DFT results

*SiH2Cl → *SiH2 + *Cl on TaSi2(10-12) (Si-terminated); optB88-vdW//rev-vdW-DF2 (remark: not checked against measurements); energy change of the surface reaction, each species adsorbed on its own -0.44 eV
amorphous In-Ga oxide (In:Ga = 1:1), O atom (bonded to 1 In and 2 Ga; 3.79 Å from the defect) at interstitial H (charge +1; as a hydroxyl; nearest metals Ga at 2.4 Å, In at 2.7 Å, In at 2.8 Å, Ga at 3.1 Å and Ga at 3.3 Å); r2SCAN (remark: such values missed their lab check; a learned potential made the glass); C_Q (e²qQ/h) of ¹⁷O 4.23 MHz; quadrupolar asymmetry parameter ηQ 0.89
α-aluminum oxide, manganese interstitial (Mn_i); r2SCAN with HSE06 band edges (remark: a lower state may be missing; such peaks were too low in GaN); vertical emission energy for radiative hole capture by the +1 state 3.61 eV
peroxy linkage formed by self-trapped holes (charge state +2) in an amorphous oxide of In and Zn in the atomic ratio 2:1, on atoms within a few Å of an O site at the top of the valence band, originally bonded to In at 2.02 Å, In at 2.03 Å, Zn at 2.34 Å; HISS (remark: a learned potential made the glass; not checked against measurements, and a related check on crystals missed; one site in one model; includes a lasting rearrangement of the glass); (2+/0) charge transition level below the CBM 1.51 eV; (2+/0) charge transition level above the VBM 1.23 eV
gas-phase dissociative ionization e⁻ + Si(OH)2(OEt) → Si(OH)2⁺ + OEt + 2 e⁻; B2GP-PLYP-D3(BJ)//ωB97X-D3(BJ) (remark: not checked against measurements; a structure keeps a stray imaginary mode); thermochemical onset at 0 K 11.87 eV
orthorhombic Hf0.5Zr0.5O2(100) film on an amorphous SiO2 substrate, O atom (bonded to 2 Zr at 2.05 to 2.18 Å and 1 Hf at 2.06 Å; 2.5 Å from the defect's centre; 2.9 Å into the orthorhombic Hf0.5Zr0.5O2 from the interface) at an O vacancy (charge -2; 1.8 Å into the orthorhombic Hf0.5Zr0.5O2 from the interface) in a stack; HSE06 ΔSCF (remark: atoms' shifts narrowly missed their lab check; one small model of the interface; the alloy is an ordered stand-in); core-level O 1s binding-energy shift (relative to the mean line inside the orthorhombic Hf0.5Zr0.5O2 without the defect) -0.74 eV
amorphous In-Zn oxide (In:Zn = 1:2), In atom (neighbours O at 2.08, 2.12, 2.16, 2.17 and 2.22 Å; nearest metal In at 3.13 Å; 6.92 Å from the defect) at an O vacancy (charge +1; the missing O was bonded to 2 In and 2 Zn; nearest metals Zn at 2.1 Å, Zn at 2.2 Å, In at 2.3 Å, In at 2.6 Å and Zn at 3.3 Å); LAK on r2SCAN geometries (remark: not checked against measurements; a learned potential made the glass; it may ionize in a larger cell; the isotropic part lacks core polarization; this form is never the stable one in HSE06); isotropic hyperfine parameter a for In-115 155 MHz; ¹¹⁵In hyperfine interaction along the principal axis of weakest coupling 149 MHz; ¹¹⁵In HFCC (intermediate-magnitude principal component) 150 MHz; ¹¹⁵In HFCC (largest-magnitude principal component) 164 MHz
carbon (C) (space group Fd-3m, #227), zinc on a lattice site (Zn_C), in its lowest form at each charge; HSE06 (remark: the spin is unsure); (0/−) charge transition level above the VBM 1.95 eV; pressure coefficient of ε(0/-1) − EV 1 meV/GPa; pressure derivative of the (0/-1) level depth below the conduction-band minimum 4 meV/GPa